## KSrNb₂O₆F (No. 71), neutral V_Nb center, 44-atom host supercell, chemical potentials taken from the elemental phases
DFT-HSE06 results
remark: doubtful: it includes the strain energy of another functional's geometry
defect formation enthalpy ΔH_f: 13.45 eV

## PbCd₂Te₃ (No. 1), neutral V_Pb center (site 2 of 2), 36-atom host supercell, chemical potentials taken from the elemental phases
SevenNet-0 (machine-learned potential) results
defect formation enthalpy ΔH_f: 1.03 eV

## Hf₂PdNi₉ (No. 123), neutral V_Pd center, 48-atom host supercell, chemical potentials taken from the elemental phases
r2SCAN+rVV10 results
remark: doubtful: it includes the strain energy of another functional's geometry
defect formation enthalpy ΔH_f: 1.62 eV

## SrMgCu₂ (No. 194), neutral V_Cu center, 32-atom host supercell, chemical potentials taken from the elemental phases
PET-MAD-S 1.6 (machine-learned potential) results
defect formation enthalpy ΔH_f: 0.38 eV

## LaYPd₂ (No. 123), neutral V_La center, 32-atom host supercell, chemical potentials taken from the elemental phases
r2SCAN+rVV10 results
remark: doubtful
defect formation enthalpy ΔH_f: 1.28 eV

## Zn₂SSe (No. 1), neutral Zn_Se center (site 2 of 3), 36-atom host supercell, chemical potentials taken from the elemental phases
DFT-HSE06 results
remark: doubtful: it includes the strain energy of another functional's geometry
defect formation enthalpy ΔH_f: 5.02 eV

## Ba6Sr2Pd (Fm-3m), neutral N interstitial, 36-atom cell, from the pure elements
DFT-PBEsol results
remark: doubtful
defect formation enthalpy ΔH_f: -1.05 eV

## Ru₅Ir (No. 189), neutral V_Ru center (next to 2 Ir and 10 Ru), supercell of 36 atoms, under iridium-rich conditions
DFT-HSE06 results
remark: doubtful: it includes the strain energy of another functional's geometry
defect formation enthalpy ΔH_f: 2.93 eV

## Ag₅InSn (No. 123), neutral V_In center, 28-atom host supercell, chemical potentials taken from the elemental phases
DFT (LDA) results
remark: doubtful: it includes the strain energy of another functional's geometry
defect formation enthalpy ΔH_f: 1.90 eV

## YRh₄NiGa₂ (No. 123), neutral V_Ga center (8-fold site), 32-atom host supercell, chemical potentials taken from the elemental phases
DFT-PBEsol results
defect formation enthalpy ΔH_f: 3.69 eV

## Ba4Mg3Zn (P4/mmm), neutral Zn-on-Mg antisite (next to 8 Ba and 6 Mg), 32-atom cell, from the pure elements
DFT-r2SCAN results
defect formation enthalpy ΔH_f: -0.12 eV

## Y3AuZn2 (P4/mmm), neutral Au vacancy, 24-atom cell, from the pure elements
DFT (LDA) results
remark: doubtful: it includes the strain energy of another functional's geometry
defect formation enthalpy ΔH_f: 2.57 eV

## Fe₆GeSi (No. 123), neutral V_Si center, 32-atom host supercell, chemical potentials taken from the elemental phases
N12 results
remark: doubtful: it includes the strain energy of another functional's geometry
defect formation enthalpy ΔH_f: 3.80 eV

## Ga₂SbBi (No. 115), neutral Sb_Bi center, 32-atom host supercell, chemical potentials taken from the elemental phases
DFT-HSE06 results
remark: doubtful: it includes the strain energy of another functional's geometry
defect formation enthalpy ΔH_f: -0.42 eV

## LaAgZn₂ (No. 225), neutral V_Zn center, 32-atom host supercell, chemical potentials taken from the elemental phases
DFT-HSE06 results
remark: doubtful: it includes the strain energy of another functional's geometry
defect formation enthalpy ΔH_f: 0.60 eV

## Sc2Ru12P7 (P-6), neutral Sc vacancy (15-fold site), 42-atom cell, from the pure elements
SG4 results
remark: doubtful: it includes the strain energy of another functional's geometry
defect formation enthalpy ΔH_f: 5.18 eV